First-principles data

O_N in the TiN(001)/a-HfO2/TiN(001) stack, electrode termination layer at interface 1, number of Ti neighbours = 5, sheet density 8.6×10¹³/cm²
functional: hybrid DFT (HSE06)
remark: one site in one model; not checked against measurements
defect formation energy, E_F set by the metal electrode, μ from the total energies of the O2 and N2 molecules: -2.35 eV